Within r2SCAN meta-GGA, Y6ScIn5 (Immm) is found to have a rigidity modulus of 27.5 GPa, an elastic modulus (E) of 71.5 GPa, a Poisson's ratio ν of 0.30, a crystallographic density Dx of 5.92 g/cm3, a bulk modulus (K) of 59.5 GPa and a universal elastic anisotropy (AU) of 3.1. C₂H₁₀F₇N₂Ta (C2/c, No. 15) was studied in r2SCAN+rVV10, where its nearest-neighbour bond length d(N–H) equals 1.03 Å, its nearest-neighbour bond length d(H–C) equals 1.09 Å, its nearest-neighbour bond length d(H–F) equals 1.74 Å and its nearest-neighbour bond length d(Ta–F) equals 1.91 Å. CrPd₅S (P4/mmm, No. 123) was studied in r2SCAN meta-GGA, where its Cr 3d electron count per atom (filled states) equals 4.8, its EF-referenced center of mass of the occupied Cr 3d partial DOS equals -1.57 eV, its Pd 4d electron count per atom (filled states) equals 9.3, its EF-referenced center of mass of the occupied Pd 4d partial DOS equals -3.02 eV, its S 3p electron count per atom (filled states) equals 4.3 and its EF-referenced center of mass of the occupied S 3p partial DOS equals -6.25 eV. Within r2SCAN meta-GGA, MgCu₂In₂ (Pmmn, No. 59) is found to have a 3d-projected local density of states at the Fermi level per eV per copper atom of 0.065, a 5s-projected local density of states at the Fermi level per eV per indium atom of 0.061 and a 5p-projected local density of states at the Fermi level per eV per indium atom of 0.41. Within r2SCAN meta-GGA, Y₂Mo₃O₁₂ (yttrium molybdate) (Pba2, No. 32) is found to have a bulk elastic modulus of 47 GPa. Ba₂Y₂O₅ (C2/m, No. 12) was studied in GW (G0W0@r2SCAN), where its calculated bandgap equals 4.84 eV. TiRh₂Au (P4/mmm, No. 123) was studied in r2SCAN meta-GGA, where its principal component of the electric field gradient at the titanium site equals -0.86 ×10²¹ V/m², its EFG asymmetry parameter η at the Ti site equals 0.00, its abs(CQ) for Ti equals 5.13 MHz, its highest ν_NQR(Ti) equals 1.10 MHz, its principal component of the electric field gradient at the rhodium site equals -4.45 ×10²¹ V/m² and its EFG asymmetry parameter η at the Rh site equals 0.29. Within r2SCAN meta-GGA, Ni₂Rh₄Pt₃ (C2/m, No. 12) is found to have a 3d-projected local density of states at the Fermi level per eV per nickel atom of 1.10, a 4d-projected local density of states at the Fermi level per eV per rhodium atom of 1.26 and a 5d-projected local density of states at the Fermi level per eV per platinum atom of 0.85. BaIr2In8 (C2/m) was studied in r2SCAN meta-GGA, where its principal component of the electric field gradient at the barium site equals -4.59 ×10²¹ V/m², its EFG asymmetry parameter η at the Ba site equals 0.00, its abs(CQ) for Ba equals 26.2 MHz and its highest ν_NQR(Ba) equals 13.1 MHz. Within r2SCAN meta-GGA, Mg4Pd2Ag3 (P-3m1) is found to have a bulk elastic modulus of 86 GPa. Gd₂Al (Pnma, No. 62) was studied in r2SCAN meta-GGA, where its ΔHf equals -0.30 eV atom⁻¹. YSc₃Mg₄ (P4/mmm, No. 123) was studied in r2SCAN meta-GGA, where its N(EF) equals 0.94 per eV per atom. Within r2SCAN meta-GGA, Nb4SnC2Bi (P-6m2) is found to have a calculated band gap with SOC of 0.00 eV. Within r2SCAN+U, Mo₂P₄O₁₅ (P2₁, No. 4) is found to have a rigidity modulus of 36.7 GPa, an elastic modulus (E) of 84.5 GPa, a Poisson's ratio ν of 0.15, a crystallographic density Dx of 3.19 g/cm3, a bulk modulus (K) of 38.2 GPa and a universal elastic anisotropy (AU) of 1.1. Ca₂Pt₆GeP (Pmmn, No. 59) was studied in r2SCAN meta-GGA, where its volume-normalized absorption cross section of a small nanosphere in water (400–700 nm) equals 19 μm²/μm³ and its volume-normalized absorption cross section of a small nanosphere in water (700–1350 nm) equals 6.7 μm²/μm³. Within HSE06 hybrid DFT, K₂ZnMnCl₆ (R-3, No. 148) is found to have a calculated bandgap of 3.80 eV.